Calculated properties

Formula	System	Method	Remark	Result
clean W(110)	reaction [C5H4N]* + HfCp(NMe2)3 → NMe2* + [C5H4N]Hf(C5H5)(NMe2)2* (HfCp(NMe2)3 = (cyclopentadienyl)tris(dimethylamido)hafnium) at a full inhibitor layer of pyridine (bound by pyridine → C5H4N* + ½ H2; 4.7 per nm²), 1.48 nm² of surface per supercell	optB88-vdW//r2SCAN+rVV10	not checked against measurements; from a constrained structure, not a true saddle	transition-state energy relative to the separated reactants 5.59 eV; reaction barrier from the adsorbed state 6.47 eV
amorphous Si3N4, surface groups: 4.3 NH2/nm² + 4.3 NH/nm²	reaction Mo(CO)6 → MoC6O6(NH2)* (in which the surface's Si-N bond parts, with what it took from the surface in brackets) at a full inhibitor layer of CF3COOH (bound by CF3COOH + NH2* → C2O2F3* + NH3; 3.4 per nm²), 1.16 nm² of surface per supercell	rev-vdW-DF2//r2SCAN+rVV10	not checked against measurements; its edge-sharing tetrahedra may be unusually reactive; one patch of a glass that a learned potential made; the slab has a lower form	transition-state energy relative to the separated reactants 1.88 eV; reaction barrier from the adsorbed state 2.28 eV; change in transition-state energy on inhibition, inhibited minus uninhibited, most favourable site on each surface 0.84 eV; energy of the adsorbed products relative to the separated reactants 0.14 eV
amorphous Al2O3 with 7.2 OH/nm²	reaction O-[C3H9Si]* + MoF6 → O-MoF5* + [C3H9Si]F at a full inhibitor layer of (dimethylamino)trimethylsilane (bound by SiMe3(NMe2) + H* → SiC3H9* + C2H7N; 2.7 per nm²), 1.11 nm² of surface per supercell	HSE06-D3(BJ)//r2SCAN+rVV10	not checked against measurements; one patch of a glass that a learned potential made; the slab has a lower form	transition-state energy relative to the separated reactants 0.72 eV; reaction barrier from the adsorbed state 1.22 eV; energy of the adsorbed products relative to the separated reactants -1.21 eV; reaction energy from the separated reactants to the separated products -1.25 eV
clean Ru(0001)	reaction Hf(OiPr)4 → Hf(OiPr)3* + OiPr* (Hf(OiPr)4 = tetraisopropoxohafnium) at a full inhibitor layer of butanethiol (bound by BuSH → C4H9S* + ½ H2; 5.7 per nm²), 1.57 nm² of surface per supercell	optB88-vdW//r2SCAN+rVV10	not checked against measurements; a surface atom is drawn up, over an unknown barrier; from a constrained structure, not a true saddle; its electronic state is in doubt	transition-state energy relative to the separated reactants 6.97 eV; reaction barrier from the adsorbed state 8.09 eV; change in transition-state energy on inhibition, inhibited minus uninhibited, most favourable site on each surface 9.30 eV
amorphous hydrogenated silicon carbonitride (a-SiCN:H) containing 39 at.% hydrogen (Si36N22C28H54 model)	reaction Si-C + H2O → Si-OH + H-C of one molecule with one Si-C bond, at one 1.92 Å Si–C linkage selected for a low-energy saddle point, target Si bonded to 2 N and 2 C, leaving C to 1 H and 3 Si, with Si–C–X angles of 93°, 102° and 146°	rev-vdW-DF2 on r2SCAN+rVV10 geometries	barely checked against measurements; the glass is a bond-switching model; probably about 0.2 eV too low, to judge by coupled cluster on molecules	transition-state energy relative to the gas-phase molecule and pristine glass 0.63 eV; E_act with respect to the molecule's most favorable state next to the bond 1.02 eV
amorphous SiO2 with 4.1 OH/nm²	reaction O-[C3H9Si]* + Ru(EtCp)2 → O-Ru(EtCp)* + [C3H9Si]EtCp (Ru(EtCp)2 = bis(ethylcyclopentadienyl)ruthenium) at a full inhibitor layer of (diethylamino)trimethylsilane (bound by SiMe3(NEt2) + H* → SiC3H9* + C4H11N; 2.8 per nm²), less one molecule per cell,, 1.45 nm² of surface per supercell	r2SCAN+rVV10	not checked against measurements; a higher saddle may lie on the way; from a constrained structure, not a true saddle; one patch of a glass that a learned potential made; the slab has a lower form	transition-state energy relative to the separated reactants 3.05 eV; reaction barrier from the adsorbed state 3.87 eV
hydroxylated monoclinic ZrO2 (-111) surface with a bridging OH density of 4.5 nm⁻²	reaction O-H* + Hf(MeCp)2Me(OMe) → O-Hf(MeCp)2(OMe)* + CH4 (Hf(MeCp)2Me(OMe) = methoxo(methyl)bis(methylcyclopentadienyl)hafnium), 1.33 nm² of surface per supercell	ωB97M-V//r2SCAN+rVV10	r2SCAN+rVV10 missed its lab check on barriers; other bonds change too	transition-state energy relative to the separated reactants -0.98 eV
clean Mo(110)	reaction Mo(CO)6 → Mo(CO)6* (between the inhibitors) at a full inhibitor layer of (dimethylamino)trimethylsilane (bound by SiMe3(NMe2) → SiC5H14N* + ½ H2; 2.0 per nm²), 1.54 nm² of surface per supercell	rev-vdW-DF2//r2SCAN+rVV10	not checked against measurements; the inhibitors move aside, over an unknown barrier; the top may be a constrained point on the way into the layer	transition-state energy relative to the separated reactants 0.58 eV
amorphous HfO2 with 6.7 OH/nm²	reaction HfCl4 → HfCl3* + Cl* at a full inhibitor layer of (dimethylamino)trimethylsilane (bound by SiMe3(NMe2) + H* → SiC3H9* + C2H7N; 2.5 per nm²), 1.19 nm² of surface per supercell	rev-vdW-DF2//r2SCAN+rVV10	not checked against measurements; a higher saddle may lie on the way; from a constrained structure, not a true saddle; one patch of a glass that a learned potential made	transition-state energy relative to the separated reactants -0.52 eV; reaction barrier from the adsorbed state 0.27 eV; change in transition-state energy on inhibition, inhibited minus uninhibited, most favourable site on each surface 1.24 eV
Ta3N5 (amorphous)	reaction Ta-N + H2O → Ta-OH + H-N of one molecule with one Ta-N bond, for cleavage of one 2.06 Å bond selected for a low transition-state energy, where the attacked Ta has 6 N neighbors and the departing N has 3 Ta neighbors, with angles of 103° and 119° to the bond at that N	r2SCAN on r2SCAN+rVV10 geometries	barely checked against measurements; a learned potential made the glass; other bonds change too; probably about 0.2 eV too low, to judge by coupled cluster on molecules; the search is unsure in glasses with a metal; the attacked bond doesn't fully break	transition-state energy relative to the gas-phase molecule and pristine glass 0.02 eV
amorphous hydrogenated silicon carbonitride (a-SiCN:H) containing 21 at.% hydrogen (Si46N32C26H28 model)	reaction Si-C + NH3 → Si-NH2 + H-C of one molecule with one Si-C bond, for a representative 1.91 Å bond between the Si under attack (bound to 2 N, 2 C) and the leaving-group C (bound to 4 Si, at 98°, 118° and 137° to the bond)	r2SCAN on r2SCAN+rVV10 geometries	barely checked against measurements; the glass is a bond-switching model; this glass's gap and easiest reactions may be those of defects; probably about 0.2 eV too low, to judge by coupled cluster on molecules	transition-state energy relative to the gas-phase molecule and pristine glass 2.59 eV; E_act with respect to the molecule's most favorable state next to the bond 2.85 eV
clean TiN (100) facet	reaction MoOCl4 → MoOCl3* + Cl*, 1.16 nm² of surface per supercell	RPBE//r2SCAN+rVV10	r2SCAN+rVV10 missed its lab check on barriers; other bonds change too	transition-state energy relative to the separated reactants -2.73 eV
Cu2O(100) model of the Cu native oxide, with 5.6 bridging OH sites per nm²	reaction HfCl4 → HfCl3* + Cl* at a full inhibitor layer of ethanol (bound by EtOH + OH* → C2H5O* + H2O; 5.6 per nm²), less one molecule per cell,, 1.43 nm² of surface per supercell	optB88-vdW//r2SCAN+rVV10	not checked against measurements; a higher saddle may lie on the way	transition-state energy relative to the separated reactants -0.71 eV; reaction barrier from the adsorbed state 0.19 eV; change in transition-state energy on inhibition, inhibited minus uninhibited, most favourable site on each surface 0.28 eV
clean Cu(111)	reaction C6H13S* + H2 → HexSH + H* at a full inhibitor layer of hexanethiol (bound by HexSH → C6H13S* + ½ H2; 6.1 per nm²), 1.48 nm² of surface per supercell	rev-vdW-DF2//r2SCAN+rVV10	r2SCAN+rVV10 missed its lab check on layers' densities and losses; a higher saddle may lie on the way	transition-state energy relative to the separated reactants 1.18 eV; max ΔE‡ from a minimum on the path 0.79 eV
amorphous Si28B6P4O75 (BPSG, 3 B : 2 P : 14 Si)	reaction Si-O + H2 → Si-H + H-O of one molecule with one Si-O bond, for one representative 1.61 Å Si–O bond, attacked Si coordinated by 4 O, leaving O by 2 Si, Si–O–Si angle 137°	r2SCAN+rVV10	barely checked against measurements; the glass is a bond-switching model; probably about 0.2 eV too low, to judge by coupled cluster on molecules	transition-state energy relative to the gas-phase molecule and pristine glass 2.70 eV; E_act with respect to the molecule's most favorable state next to the bond 2.69 eV
Cl-terminated Si(100)-(2×1), one Cl per dimer atom	etch step (*Si)SiCl3 + Cl(g) → *Si• + SiCl4(g) (Cl• breaking the last Si-Si back bond; once the site has reacted with 2 Cl2; Ge in place of one of the site's Si neighbours), periodic surface cell, 1.18 nm² in area	HSE06-D3(BJ)//r2SCAN+rVV10	this method missed its lab check on barriers; a lower path may exist; includes the strain of a crowded layer; semilocal DFT tends to lower or remove radicals' barriers; without the halogen atom's spin-orbit coupling	transition-state energy relative to the separated reactants 0.35 eV
amorphous Hf2Si2O5N2	reaction Si-O + HF → Si-F + H-O of one molecule with one Si-O bond, lowest found in a search over such bonds	rev-vdW-DF2 on r2SCAN+rVV10 geometries	barely checked against measurements; a learned potential made the glass; probably about 0.2 eV too low, to judge by coupled cluster on molecules; the search is unsure in glasses with a metal; the molecule may have easier ways to react; the attacked bond doesn't fully break	transition-state energy relative to the gas-phase molecule and pristine glass -0.30 eV
borosilicate glass with four B to 15 Si (modelled as Si30B8O72)	reaction B-O + HF → B-F + H-O of one molecule with one B-O bond, at one 1.36 Å bond picked as typical, with the attacked B bonded to 3 O, and the leaving O to 1 B and 1 Si at an angle of 125° to the bond	rev-vdW-DF2 on r2SCAN+rVV10 geometries	barely checked against measurements; the glass is a bond-switching model; probably about 0.2 eV too low, to judge by coupled cluster on molecules; the attacked bond doesn't fully break	transition-state energy relative to the gas-phase molecule and pristine glass 0.71 eV; E_act with respect to the molecule's most favorable state next to the bond 1.10 eV